First-principles data

LiBaSb (P6<sub>3</sub>/mmc) was studied in PET-OMAD, where its rise of pressure for each kelvin at fixed volume and 300 K by a learned potential equals 1.08 MPa/K.
Within r²SCAN, ScTiCN (R3m) is found to have a net magnetic moment of 0.0 μB per atom.
Rh<sub>2</sub>HfAl (Fm-3m) was studied in r²SCAN (remark: the magnetic order is undecided), where its net magnetic moment equals 0.1 μB per atom.
CsGeBrCl<sub>2</sub> (Pna2<sub>1</sub>) was studied in r²SCAN, where its density equals 3.34 g/cm³, its energy above competing phases equals 32 meV/atom and its cohesive energy equals 3.11 eV/atom.
Within r²SCAN, YGe<sub>2</sub> (Cmcm) is found to have a formation energy of -0.7 eV per atom.
RhAsS (Pmn21) was studied in r²SCAN+rVV10, where its formation energy equals -0.7 eV per atom.
TlHCO2 (Pnna) was studied in HSE06, where its theoretical least direct gap equals 4.41 eV.
Within PBEsol, SrPtSb (P-6m2) is found to have a net magnetic moment of 0.0 μB per atom.